{"compound": "monoclinic YLuTa2O8", "space_group": "P2, #3", "method": "MACE-MPA-0 (machine-learned potential)", "heat of formation [eV per atom]": -3.45}
{"compound": "beta-antimony(III,V) oxide(001)", "space_group": "C2/c, #15", "system": "11.7 Å thick film", "method": "DFT-PBEsol", "remark": "doubtful: the cells may differ in a second way, such as a distortion that only some of them made, so their differences needn't come from the stated change", "γ_surf [J/m²]": 1.55}
{"compound": "SnGeSiN4", "space_group": "P21/m", "method": "PET-OMat-S (machine-learned potential)", "bulk modulus B_0 [GPa]": 165}
{"compound": "α-tin(II) selenide", "system": "free-standing 2D crystal, 3 layers thick", "method": "rev-vdW-DF2", "remark": "doubtful", "cleavage energy E_cl [J/m²]": 0.47}
{"compound": "hcp metallic silver", "method": "PBE+D3(BJ)", "density of states within about 0.2 eV of the Fermi energy [states/eV per atom]": 0.283}
{"compound": "orthorhombic NiIr2Si6", "space_group": "Immm, #71", "method": "MACE-MPA-0 (machine-learned potential)", "average volume per atom [Å3/atom]": 14.9}
{"compound": "orthorhombic ordered Sn0.25Si0.25Ge0.5(010)", "space_group": "Fmm2, #42", "system": "H-capped slab of thickness 9.9 Å", "method": "DFT-PBEsol", "IP [eV]": 4.46}
{"compound": "zinc-blende GaAs", "space_group": "F-43m", "system": "(110) surface, 6.0 Å film", "method": "hybrid DFT (HSE06)", "electron affinity [eV]": 4.59, "experiment": "electron affinity = 4.07 eV (single crystal, (110) face, photoelectric threshold minus gap)"}
{"compound": "cubic ordered CdTe0.75Se0.25", "space_group": "P-43m, #215", "method": "bond-order (force field)", "Debye temperature from elastic constants [K]": 181.8}
{"compound": "orthorhombic Pd5PtGe3(010)", "space_group": "Amm2, #38", "system": "11.5 Å thick film", "method": "DFT-PBE", "density of states within about 0.2 eV of the Fermi energy [states/eV per atom]": 0.290}
{"compound": "InGaO3", "system": "(100) film, about 13 Å thick (on the ordered crystal's own axes)", "method": "HSE06@PBE", "electron affinity [eV]": 4.54}
{"compound": "orthorhombic ScNbSi4(010)", "space_group": "Amm2, #38", "system": "5.5 Å thick film", "method": "SevenNet-l3i5 (machine-learned potential)", "γ_surf [J/m²]": 1.77}
{"compound": "SnSiO4", "space_group": "Pmn21", "method": "PBE0@PBE", "calculated energy gap [eV]": 4.26}
{"compound": "cubic CrW3", "space_group": "Fm-3m, #225", "method": "DFT-PBE", "average volume per atom [Å3/atom]": 15.1}
{"compound": "Ni", "system": "(110) film, about 7 Å thick", "method": "DFT-PBEsol", "unit-cell edge length a [Å]": 2.448, "lattice parameter b [Å]": 3.461, "⟨d_NN⟩ [Å]": 2.365, "thickness excluding van der Waals radii [Å]": 5.927}
{"compound": "orthorhombic CaCdS2O8(010)", "space_group": "Amm2, #38", "system": "3.5 Å thick film", "method": "DFT-PBEsol", "electron affinity [eV]": 4.12}
{"compound": "monoclinic SnGeSb2TeSe4", "space_group": "Cm, #8", "method": "DFT-PBE", "remark": "doubtful: the cell and its end members may not have kept one structure", "ΔE_mix vs. Cm SnGeSb2Te5 and Cm SnGeSb2Se5 [meV atom⁻¹]": 9.264}
{"compound": "M'-yttrium orthotantalate", "space_group": "P2/c, #13", "system": "neutral V_Y, 24-atom supercell", "method": "optB88-vdW", "total magnetization of the cell [μ_B]": 3, "largest on-site spin moment [μ_B]": 0.441}
{"compound": "orthorhombic ordered In0.75Al0.125Ga0.125P0.25Sb0.75", "space_group": "Imm2, #44", "method": "DFT-PBEsol", "heat of formation [eV per atom]": -0.09}
{"compound": "rock-salt potassium iodide(001)", "system": "7.2 Å thick film", "method": "PW91", "remark": "doubtful: it includes the strain energy of another functional's geometry", "γ_surf [J/m²]": 0.08, "experiment": "surface energy = 0.139 J/m² ((001) face, extrapolated to 0 K, cleavage or contact angle)"}
{"compound": "trigonal ordered GaSe0.5S0.5", "space_group": "P3m1, #156", "system": "free-standing 2D crystal, 3 layers thick", "method": "DFT (LDA)", "remark": "doubtful", "electron affinity [eV]": 4.25}
{"compound": "trigonal PtNi3GeSi", "space_group": "P3m1, #156", "method": "PET-OMat-S (machine-learned potential)", "heat of formation [eV per atom]": -0.38}
{"compound": "hexagonal Pd3Zn", "space_group": "P6_3/mmc, #194", "system": "neutral V_Zn, 24-atom supercell", "method": "DFT-PBE", "remark": "doubtful", "density of states within about 0.4 eV of the Fermi energy [states/eV per atom]": 0.918}
{"compound": "rhombohedral GeSiCSn", "space_group": "R3m, #160", "system": "Sb_Sn, 1 in every 7 substituted", "method": "DFT-PBEsol", "substitution energy E_sub [eV]": 1.29}
{"compound": "triclinic SbAsP2", "space_group": "P1, #1", "method": "r²SCAN+D3(BJ)", "remark": "doubtful: it includes the strain energy of another functional's geometry", "ΔE_mix vs. Cmc21 AsP and Cmc21 SbP [meV atom⁻¹]": 21.88}
{"compound": "tetragonal Fe3MnPtNi(110)", "space_group": "P4mm, #99", "system": "3.6 Å thick film", "method": "DFT (r2SCAN)", "calculated energy gap [eV]": 0.00}
{"compound": "clausthalite (lead monoselenide)", "system": "Bi_Pb, 1 in every 16 substituted", "method": "MACE-MPA-0 (machine-learned potential)", "substitution energy E_sub [eV]": 0.52}
{"compound": "tungsten(IV) sulfide (WS2)", "system": "neutral V_W in a sheet, 36-atom supercell", "method": "DFT-PBEsol", "electron affinity [eV]": 5.40}
{"compound": "β-hafnium nitride iodide", "system": "free-standing 2D crystal, 3 layers thick", "method": "PBE+D3(BJ)", "⟨d_NN⟩ [Å]": 2.442, "thickness excluding van der Waals radii [Å]": 27.72, "mean interlayer distance [Å]": 10.39}
{"compound": "orthorhombic TiWO5(100)", "space_group": "Pmn2_1, #31", "system": "5.7 Å thick film", "method": "revPBE", "calculated energy gap [eV]": 1.84}
{"compound": "Si2C", "space_group": "Fd-3m", "method": "DFT (r2SCAN)", "calculated energy gap [eV]": 0.00}
{"compound": "B2 AgCd", "method": "DFT-PBEsol", "density of states within about 0.4 eV of the Fermi energy [states/eV per atom]": 0.275}